ordered Ge0.25Si0.75C (space group P3m1, no. 156) (at 20 GPa) was studied in HSE06@PBE, where its theoretical E_gap equals 2.01 eV.